Calculated properties

Crystal  Symmetry  System  Method  Remark  EA [eV]
Gd2S3-type Sc2O3  Pnma  (100) surface, 11.2 Å film  r2SCAN meta-GGA  -  3.80
ordered Hg0.4Zn0.6Se0.8Te0.2(010) surface  No. 44  6.3 Å thick film  HSE06 hybrid DFT  -  3.94
SbVS4  No. 12  freestanding sheet, 2-layer slab  HSE06+D3(BJ)  doubtful  6.48
SrSnF6(001) surface  No. 225  8.7 Å thick film  SCAN+rVV10  -  3.47
BaPbCl4  P4/mmm  (101) surface, 8.2 Å film  optB88-vdW  -  3.50
TlCdSb  -  slab cut parallel to the (010) plane, approx. thickness 10 Å, Na instead of the outermost Tl  HSE06 hybrid DFT  -  3.33
BaMg2Bi2  I4/mmm  (101) surface, 8.8 Å film  r2SCAN meta-GGA  -  3.37
ordered MoSSe0.5Te0.5  -  freestanding sheet  r2SCAN+rVV10  doubtful  3.73
ordered Mg0.25Cd0.75S0.25Se0.75(010) surface  No. 8  10.6 Å thick film  HSEsol  -  3.95
RbLi2F3(100) surface  No. 71  3.8 Å thick film  r2SCAN+SOC  -  0.60
AgZnGaSe3(010) surface  No. 8  6.0 Å thick film  PBEsol+D3(BJ)  -  4.04
MgH2OCl2(100) surface  No. 62  4.4 Å thick film  HSE06 hybrid DFT  -  2.12